Calculated properties

crystal & method & remark & result \\
\hline
amorphous Ge21Si6Se73 & r2SCAN+rVV10 & a learned potential made the glass & density 3.957 g/cm³; Young's modulus 13.0 GPa; mean coordination 2.55; mean bond length 2.359 Å; formation energy -0.193 eV/atom \\
amorphous Sn$_{11.8}$Zn$_{11.4}$Si$_{9.1}$Ga$_{5.7}$O$_{61.9}$ & r2SCAN+rVV10 & a learned potential made the glass & density 5.055 g/cm³; Young's modulus 102 GPa; mean coordination of the cations 4.73; mean bond length 1.931 Å; formation energy -2.06 eV/atom \\
amorphous germanium-arsenic-antimony-tellurium (47 at.% Ge, 14 at.% As, 8 at.% Sb and 31 at.% Te) & r2SCAN+rVV10 & a learned potential made the glass & density 5.479 g/cm³; Young's modulus 36.5 GPa; mean coordination 3.18; mean bond length 2.617 Å; formation energy 0.0957 eV/atom \\
amorphous Ta$_{16}$Zr$_{8.3}$La$_{7.7}$O$_{68.1}$ & r2SCAN+rVV10 & a learned potential made the glass & density 7.057 g/cm³; Young's modulus 105 GPa; mean coordination of the cations 6.41; mean bond length 2.173 Å; formation energy -3.39 eV/atom \\